Simulation summary

MgCoAs (magnesium cobalt arsenide) (Pnma), (110) facet, 5.0 Å film by PBEsol => calculated Eg 0.00 eV
Ge8 S1 Se6 Te1 (P1), Sn at the Ge position (site 4 of 8), 1 in 24 by r2SCANh (remark: doubtful: it relaxed to a cell whose proportions differ from the given one's by over 8%) => calculated maximum gap around the Fermi energy 0.663 eV, calculated energy separation between the highest filled and lowest empty states 0.663 eV
C1 Ge4 Si11 (Pm), Mg at the Si position (site 9 of 11), 1 in 22 by r2SCAN (remark: doubtful: the cell, or its vacuum, may be too small for this result) => a 6.570 angstrom, lattice parameter b 3.773 angstrom, lattice parameter c 12.74 angstrom, mean distance between the dopant and its 4 nearest neighbours 2.647 angstrom, per-atom volume change ΔV/V0 0.355 %
intermetallic Fe6Co5Ni, (10-10)-oriented slab, about 10 Å thick ({211} on the underlying cubic axes), with Mo for the outermost Fe by PBEsol (remark: doubtful: the cells may differ in a second way, such as a distortion that only some of them made, so their differences needn't come from the stated change) => DOS within ~0.2 eV of EF 0.967 states/eV per atom, DOS spin polarization near EF -35.16 %
intermetallic Nb2WMo(110) surface (P4/mmm), 4.5 Å film by HSE06 => work function 4.48 eV
B1 C4 Li1 N4 (P-43m), Ge at the B position, 1 in 4 by LDA => calculated maximum gap around the Fermi energy 5.810 eV, calculated energy separation between the highest filled and lowest empty states 0.000 eV
Ta2SnO6 (tantalum tin oxide) (C2/m) by mBEEF (remark: doubtful: it includes the strain energy of another functional's geometry) => E_f -2.62 eV/atom
Ge1 Mo3 Si5(010) surface (Imm2), 14.4 Å film by r2SCAN => specific surface energy 2.90 J m-2
KYO2 (potassium yttrium oxide) (P63/mmc), (11-20) facet, 8.6 Å film by r2SCAN => specific surface energy 1.19 J m-2
B2 Ba2 O6 Sr1 (C2/m), neutral interstitial Li, 33-atom cell, from the pure elements by r2SCAN => formation energy E_f 1.47 eV
Cr1 In1 O8 Sc1 W1 (P3m1) by vdW-DF-cx (remark: doubtful: it includes the strain energy of another functional's geometry) => E_f -2.31 eV/atom
Ge2 Lu1 O8 Ta1 (I-4), neutral missing Ge atom (site 1 of 2), 24-atom cell by HSE06 => average outward displacement of the defect's nearest neighbors 0.073 angstrom, maximum atomic displacement in the host lattice 0.138 angstrom
Ag5 Br2 F3(100) surface (C2/m), 5.1 Å film by HSEsol+SOC => calculated minimum vertical band gap 2.482 eV
V4WRu (Cmmm) by PBEsol (remark: without LO-TO splitting) => highest-frequency Γ mode without LO–TO splitting 335 cm⁻¹
intermetallic Cu2Al(001) surface (I41/amd), 5.6 Å film by HISS (remark: doubtful: it includes the strain energy of another functional's geometry) => specific surface energy 1.57 J m-2
intermetallic TaNbPt4Al10 (Cmmm) by PBEsol => DOS within ~0.4 eV of EF 0.413 states/eV per atom, Hill shear modulus 65.24 GPa, isotropic Young's modulus in the Voigt–Reuss–Hill (VRH) scheme 170.8 GPa, frequency of the highest optical mode at Γ in the computed cell 402.0 cm⁻¹, VRH Poisson's ratio 0.309, longitudinal sound velocity vl (polycrystalline) 5.100 km s⁻¹
ScVB4 (scandium vanadium boride) (P6/mmm) by r2SCAN => a 3.030 angstrom, lattice parameter c 6.616 angstrom, D_calc 4.392 g/cm³, avg. NN distance rNN 1.970 angstrom, minimum interatomic distance 1.750 angstrom
Ni2Zr3Ge4 (nickel zirconium germanide) (C2/m), (010) facet, 8.0 Å film by HSEsol => calculated Eg 0.00 eV
F1 Se2 Sr1 Y1(100) surface (P4/nmm), 4.1 Å film by HSE06 => EA 3.26 eV
Ta2W5 (R-3m), (0001) surface, 6.4 Å film by r2SCAN+SOC => calculated Eg 0.00 eV
half-Heusler HfPtPb (F-43m), (110) surface, 4.5 Å film by HISS => EA 3.66 eV
intermetallic SrMgPdZn (R3m), K at the Sr position, 1 in 13 by r2SCAN => a 4.570 angstrom, lattice parameter c 16.35 angstrom, mean distance between the dopant and its 14 nearest neighbours 3.635 angstrom, per-atom volume change ΔV/V0 0.659 %
intermetallic Mg6YAg4 (P-6m2) by HSE12s => DOS within ~0.4 eV of EF 0.384 states/eV per atom
La2Ru2Ga2C (lanthanum ruthenium gallium carbide) (C2/m) by r2SCAN+SOC => calculated Eg 0.00 eV